Computed values

Within MACE-MPA-0 (machine-learned potential), PdCuTi4 [P4/mmm] is found to have a lowest zone-centre optic mode frequency (negative when imaginary) of 57.94 cm⁻¹.
Within SevenNet-0+D3(BJ) (machine-learned potential), CsNaF2 [R-3m] is found to have a lowest zone-centre optic mode frequency (negative when imaginary) of 78.60 cm⁻¹.
CdI2-type SnSe2 (uniaxial [1-100] strain of +1%) was studied in LDA, where its lowest zone-centre optic mode frequency (negative when imaginary) equals 129.8 cm⁻¹.
gamma-Si3N4 was studied in PBE, where its lowest zone-centre optic mode frequency (negative when imaginary) equals 304.8 cm⁻¹, its mean clamped-ion dielectric constant equals 5.296, its directionally averaged long-wavelength refractive index equals 2.301 and its birefringence Δn (n_e − n_o) equals 0.000. When Si3N4 (amorphous) is measured, the electronic permittivity is 4.2 and the refractive index is 2.021 (at 632.8 nm).
AgIn [P4/mmm] (under biaxial strain of +3.6% in the (001) plane, other dimensions fixed) was studied in PBE, where its lowest zone-centre optic mode frequency (negative when imaginary) equals 64.22 cm⁻¹.
InCu7O4 [C2/m] was studied in r2SCAN, where its lowest zone-centre optic mode frequency (negative when imaginary) equals 33.72 cm⁻¹.
Within r2SCAN, Al2NP [R3m] (-0.5% uniaxial strain along [1-100]) is found to have a lowest zone-centre optic mode frequency (negative when imaginary) of 161.6 cm⁻¹.
A sheet of CdI2 was studied in PBEsol, where its lowest zone-centre optic mode frequency (negative when imaginary) equals 51.58 cm⁻¹.
Ga2Al3As4Bi [R3m] was studied in SevenNet-0 (machine-learned potential), where its lowest zone-centre optic mode frequency (negative when imaginary) equals 32.99 cm⁻¹.
FePtNi6 [Pmm2] was studied in EAM (force field), where its lowest zone-centre optic mode frequency (negative when imaginary) equals 95.63 cm⁻¹.
Within PBE, K2PtC2 [P-3m1] is found to have a lowest zone-centre optic mode frequency (negative when imaginary) of 51.91 cm⁻¹.
corderoite (Hg3S2Cl2) was studied in PET-OMAD-S (machine-learned potential), where its lowest zone-centre optic mode frequency (negative when imaginary) equals 23.70 cm⁻¹.
Within GFN1-xTB (tight binding), a 2D sheet of TiSSe (+3% equibiaxial in-plane strain) is found to have a lowest zone-centre optic mode frequency (negative when imaginary) of 153.2 cm⁻¹.
In3GaAs4 [P-43m] was studied in revPBE+D3 (remark: doubtful), where its lowest zone-centre optic mode frequency (negative when imaginary) equals 46.02 cm⁻¹.
Within LDA, In2SeS [P3m1] (at 4.5 GPa) is found to have a lowest zone-centre optic mode frequency (negative when imaginary) of 32.41 cm⁻¹.
Within PBE, YAlN2 [P3m1] is found to have a lowest zone-centre optic mode frequency (negative when imaginary) of 59.22 cm⁻¹, a mean clamped-ion dielectric constant of 6.095, a directionally averaged long-wavelength refractive index of 2.469 and a birefringence Δn (n_e − n_o) of -0.108.
γ-CuBr [F-43m] ((111) biaxial strain, ε = -1%) was studied in GFN1-xTB (tight binding), where its lowest zone-centre optic mode frequency (negative when imaginary) equals 170.8 cm⁻¹.
Fe2Co2Ni [I4mm] was studied in MACE-MPA-0 (machine-learned potential), where its lowest zone-centre optic mode frequency (negative when imaginary) equals 98.12 cm⁻¹.
Within PBE+D3(BJ), SrHI [P4/nmm] is found to have a lowest zone-centre optic mode frequency (negative when imaginary) of 66.87 cm⁻¹, a mean clamped-ion dielectric constant of 4.513, a directionally averaged long-wavelength refractive index of 2.124 and a birefringence Δn (n_e − n_o) of 0.018.
Within MACE-MPA-0 (machine-learned potential), LiCNi3 [Pm-3m] is found to have a lowest zone-centre optic mode frequency (negative when imaginary) of 116.1 cm⁻¹.
Be2RuPt [P4/mmm] was studied in PBE, where its lowest zone-centre optic mode frequency (negative when imaginary) equals 110.1 cm⁻¹.
Within r2SCAN, AlBN2 [P3m1] is found to have a lowest zone-centre optic mode frequency (negative when imaginary) of 318.2 cm⁻¹.
Within PBEsol, Ba2LaAsO6 [Fm-3m] is found to have a lowest zone-centre optic mode frequency (negative when imaginary) of 57.23 cm⁻¹.
Within GFN1-xTB (tight binding), SiGe [P-6m2] is found to have a lowest zone-centre optic mode frequency (negative when imaginary) of 47.78 cm⁻¹.
PbGe3 [P-4m2] was studied in SevenNet-l3i5 (machine-learned potential), where its lowest zone-centre optic mode frequency (negative when imaginary) equals 51.07 cm⁻¹.
A 2D sheet of Sb2Te3 was studied in LDA, where its lowest zone-centre optic mode frequency (negative when imaginary) equals 49.91 cm⁻¹.
Within PET-OMAD-S (machine-learned potential), KLiH2S2 [P-4m2] is found to have a lowest zone-centre optic mode frequency (negative when imaginary) of -244.8 cm⁻¹.
Within r2SCAN, HfZrTi2O8 [Cm] (uniaxial [010] strain of -1%) is found to have a lowest zone-centre optic mode frequency (negative when imaginary) of 99.56 cm⁻¹, a mean clamped-ion dielectric constant of 4.501 and a directionally averaged long-wavelength refractive index of 2.122.
Within SevenNet-l3i5 (machine-learned potential), Zr2Ni2GeSi3 [Pm] (remark: doubtful: it relaxed to a cell whose proportions differ from the given one's by over 8%) is found to have a lowest zone-centre optic mode frequency (negative when imaginary) of 93.71 cm⁻¹.
Within vdW-DF-C09, MgSnN2 [P3m1] (same cell size and shape as MgGeN2) is found to have a lowest zone-centre optic mode frequency (negative when imaginary) of 82.30 cm⁻¹.
GaAs ((001) biaxial strain, ε = -3%) was studied in r2SCAN, where its lowest zone-centre optic mode frequency (negative when imaginary) equals 279.8 cm⁻¹.
TiS [P63/mmc] (+2.25% biaxial strain in the (0001) plane) was studied in PET-OMAD-S (machine-learned potential), where its lowest zone-centre optic mode frequency (negative when imaginary) equals 232.0 cm⁻¹.